Task: estimate the BLYP result for Ti₃AuAl₂ (Cmmm, #65).
Answer: computed band gap 0.00 eV

Q: What does HSE06 give for Se substituting for O in double perovskite Sr2AlTaO6 (Fm-3m) (1 in 24)?
A: The mean distance from the doped site to its 2 nearest neighbours is 2.415 Å and the change in volume per atom is 7.327 %.

Task: estimate the PBEsol result for a (110)-oriented slab of FeIr₄Zn (~8 Å thick, outermost Fe replaced by Mn).
Answer: net moment 0.42 μB per atom

Task: estimate the PET-OMAD-S (machine-learned potential) result for Pb replacing Ta (Pb_Ta) in TaNbW₄ (P3̄m1, #164) (sublattice concentration 1/6).
Answer: substitution energy 2.99 eV

Q: What does HSE06+D3 give for H₂HgNCl (Pmma, #51)?
A: The volume is 15.1 Å³ per atom.

Q: What does HSE06 give for Ca2Pb2TeS3 (I4/mmm)?
A: The computed band gap is 1.21 eV.

Q: What does r2SCAN+rVV10 give for Na4AgI5 (R-3m) (remark: doubtful)?
A: The mean electron mass is 0.30 electron masses.

Task: estimate the r²SCAN result for As replacing Sn (As_Sn) in Hf₂Sn (I4/mcm, #140) (sublattice concentration 1/8).
Answer: substitution energy -1.45 eV

Task: estimate the PBEsol result for Zn replacing Ni (Zn_Ni) in Ir₂CoNi (I4/mmm, #139) (sublattice concentration 1/8) (remark: doubtful).
Answer: density of states within about 0.4 eV of the Fermi level 1.399 states/eV per atom, spin polarisation near the Fermi level -6.72 %, net spin moment of the cell 3.146 μB and largest spin moment on one atom 0.709 μB

Task: estimate the r²SCAN result for BiNbO₄(010) surface (C2/c, #15) (16.8 Å thick).
Answer: ionization potential 7.58 eV

Task: estimate the optB88-vdW result for La replacing Y (La_Y) in YRh₂PtB (P2/m, #10) (sublattice concentration 1/6).
Answer: density of states within about 0.4 eV of the Fermi level 0.168 states/eV per atom

Task: estimate the r2SCAN+SOC result for a neutral Si vacancy defect (Va_Si) (next to 8 Mo, 1 Nb and 1 V) in NbVMo₈Si₆ (C2, #5) (supercell size: 32 atoms, reference: pure elements) (remark: doubtful: it includes the strain energy of another functional's geometry).
Answer: defect formation energy 3.31 eV

Q: What does r²SCAN give for BaSrNiPtPb6 (Amm2)?
A: The density of states within about 0.4 eV of the Fermi level is 0.414 states/eV per atom, the shear modulus (Hill average) is 14.28 GPa, the Young's modulus (Hill average) is 39.37 GPa, the energy of mixing from BaSrPt2Pb6 and BaSrNi2Pb6 in the Amm2 structure is 0.089 meV/atom, the Poisson's ratio (Hill average) is 0.379 and the longitudinal speed of sound in a polycrystal is 2.711 km/s.

Task: estimate the r²SCAN result for a neutral Ti vacancy defect (Vac_Ti) in TiZrCN (R3m, #160) (periodic cell with 28 atoms).
Answer: density of states within about 0.4 eV of the Fermi level 0.195 states/eV per atom

Q: What does PBEsol give for neutral Ge on the Pd site (Ge_Pd) in PdGeTe (P2₁3, #198) (periodic cell with 24 atoms)?
A: The density of states within about 0.4 eV of the Fermi level is 0.348 states/eV per atom.

Q: What does r²SCAN give for Ca₂Pd₄InSn(101̄0) surface (P3̄m1, #164) (3.9 Å thick)?
A: The work function is 3.35 eV.